{"compound": "AlGeO3", "space_group": "P-31m", "method": "HSE06, of the electrons alone, at long wavelengths", "birefringence Δn": 0.083, "refr. index": 1.790}
{"compound": "4H-zinc(II) sulfide", "method": "r2SCANh, of the electrons alone, at long wavelengths", "birefringence Δn": 0.013, "refr. index": 2.273, "experiment": "ZnS (phase not stated): refractive index = 2.36 (optical region); ZnS (wurtzite, P63mc): size of the birefringence = 0.02"}
{"compound": "Y3In5O12", "space_group": "Ia-3d, #230", "method": "r2SCAN, of the electrons alone, at long wavelengths", "birefringence Δn": 0.000, "refr. index": 2.044}
{"compound": "rutile zinc(II) fluoride", "method": "r2SCAN0, of the electrons alone, at long wavelengths", "birefringence Δn": 0.029, "refr. index": 1.496, "experiment": "refractive index = 1.497 (rutile, single crystal)"}
{"compound": "schafarzikite-type NiSb2O4", "method": "HSE06, on the structure from r2SCAN, of the electrons alone, at long wavelengths", "birefringence Δn": 0.054, "refr. index": 2.138}
{"compound": "Cu11V6O26", "space_group": "P-1, #2", "method": "PBEsol+U, on the structure from r2SCAN+U, of the electrons alone, at long wavelengths", "birefringence Δn": 0.174, "refr. index": 2.395}
{"compound": "Ag4HgGe2S7", "space_group": "Cc, #9", "method": "r2SCANh, of the electrons alone, at long wavelengths", "birefringence Δn": 0.107, "refr. index": 2.543}
{"compound": "V3MoO6", "space_group": "R3, #146", "method": "HSE06, on the structure from r2SCAN+U+rVV10, of the electrons alone, at long wavelengths", "birefringence Δn": 0.143, "refr. index": 2.568}